[DFT-LDA] rhombohedral NaBrCl2 (No. 166): effective mass of electrons = 0.74 m_0
[MACE-MPA-0 (machine-learned potential)] triclinic Ag4Al4S5O3 (No. 1): cell volume per atom = 18.8 Å³ per atom
[GGA-PBEsol] orthorhombic Cd3S2Se (No. 71), at 1 GPa: softest optical mode frequency at q = 0 (negative if unstable) = 56.34 cm⁻¹
[vdW-DF2] orthorhombic V3C (No. 63): heat of formation = -0.28 eV atom⁻¹
[r²SCAN+rVV10] tetragonal TiNiPd2 (No. 123): cell volume per atom = 13.5 Å³ per atom
[r²SCAN+D3(BJ)] trigonal ordered In0.5Ga0.5S (No. 156): orientationally averaged effective hole mass (harmonic average) = 0.405 m_0
[HSE] orthorhombic AgScZr2 (No. 25): electronic density of states near the Fermi level (within about 0.2 eV) = 1.163 states/eV per atom, mean Fermi speed = 2.278 10⁵ m/s
[PET-OMat-S (machine-learned potential)] tetragonal Ti2RuSi2 (No. 127): G_VRH = 93.97 GPa, polycrystalline Young's modulus (Hill) = 237.6 GPa, elastic stiffness coefficient c11 = 320.1 GPa, elastic stiffness coefficient c12 = 150.5 GPa, elastic stiffness coefficient c13 = 110.0 GPa, elastic stiffness coefficient c33 = 194.7 GPa